When an ordered alloy with Ge on 1 of 16 Mo sites in Mo in Im$\bar{3}$m (charge-neutral Mo$_{15}$Ge cell with Pm-3m symmetry, uniaxial tensile loading along [100], all other stress components relaxed to zero) is calculated with r²SCAN, the length of the most stretched Mo–Mo bond at 12.5% tensile strain is 3.595 Å, the length of the most stretched Mo–Mo bond at 15% tensile strain is 3.676 Å and the length of the most stretched Mo–Mo bond at 17.5% tensile strain is 3.707 Å.